With PET-MAD-S 1.6 (machine-learned potential), we obtain for MgSnZn2Te4 (space group C2/m, monoclinic) a G_H of 25.59 GPa, an isotropic Young's modulus in the Voigt–Reuss–Hill (VRH) scheme of 65.64 GPa, a ν_H of 0.282, a longitudinal wave velocity of the polycrystalline aggregate of 3.689 km s⁻¹, a transverse wave speed c_T in a polycrystalline solid of 2.031 km s⁻¹ and a θ_D^el of 226.8 K.
Measurements on F2 (solid) at ambient pressure find a density of 1.9 g/cm³. With r²SCAN+D3(BJ), we obtain for fluorine (space group R-3m, rhombohedral) (at 3 GPa) (remark: doubtful) a lattice parameter along the a axis of 2.837 Å, a unit-cell edge length c of 10.11 Å, a density of 2.687 g/cm3, a mean NN distance of 1.398 Å, a shortest F–X distance (X in the first shell) of 1.398 Å and a longest center-to-vertex distance in the F coordination polyhedron of 1.398 Å.
Calculations on K2MgH3F (space group Immm) (at 4.5 GPa) with r²SCAN+D4 yield a lowest q = 0 optical phonon frequency ν_opt (minus sign if imaginary) of 127.3 cm⁻¹, a mean high-frequency relative permittivity of 2.694 and a polarization-averaged long-wavelength refractive index of 1.641.
Calculations on V2Mo (space group Fmmm) with PBEsol+DMFT yield a largest screened d-shell local moment in the paramagnetic phase of 0.253 μB, a largest unscreened (instantaneous) d-shell local moment of 1.887 μB and a quasiparticle mass renormalization of 1.258.
With HSEsol, we obtain for Ni2S (space group Cmcm, orthorhombic) a computed E_gap of 0.0 eV.
Calculations on Cs3PS3 (space group R3m, rhombohedral) with PBEsol (remark: doubtful) yield an electron effective mass m* of 0.68 mₑ.
Calculations on AgRhS2 (space group R-3m) (on the lattice of AuRhS2) with r2SCAN yield a computed E_gap of 1.0 eV.
With PBEsol, we obtain for ordered Sr0.5Ca0.5Ag (space group Amm2, orthorhombic) a volume of 28 Å³ per atom.
With r²SCAN+SOC, we obtain for La2CoNiO6 (space group R-3, rhombohedral) (remark: doubtful: the run may have ended in a false, metastable or unconverged electronic or spin state) a net magnetization of 0.3 μB/atom.
With PBEsol, we obtain for ZrScRh10 (space group C2/m, monoclinic) (-2.25% uniaxial strain along [100]) a lowest q = 0 optical phonon frequency ν_opt (minus sign if imaginary) of 91.20 cm⁻¹.
Calculations on Mg2Zn3S2Te3 (space group R3m) with PBEsol yield an electron effective mass m* of 0.17 mₑ.
With r2SCAN, we obtain for NaLiScMnSe4 (space group P2/m, monoclinic) an average bond length from Li to its 6 closest atoms of 2.892 Å and an average bond length from Na to its 6 closest atoms of 2.873 Å.
With LDA, we obtain for CdGa2Se3Te (space group P1, triclinic) a computed E_gap of 1.1 eV.
Experiment gives LaAlO3 (R-3c) a band gap of 5.6 eV (perovskite). With B3LYP, we obtain for rhombohedral perovskite lanthanum aluminate a computed minimum direct band gap of 5.902 eV.
Calculations on CoPtW2P4 (space group P-3m1, trigonal) with PBEsol+DMFT yield a largest screened d-shell local moment in the paramagnetic phase of 0.086 μB, a largest unscreened (instantaneous) d-shell local moment of 1.313 μB and a quasiparticle mass renormalization of 1.080.
With HSE06, we obtain for bismuth dioxide (space group C2/c, monoclinic) (-2.4% uniaxial strain along [100]) a lowest q = 0 optical phonon frequency ν_opt (minus sign if imaginary) of 61.91 cm⁻¹.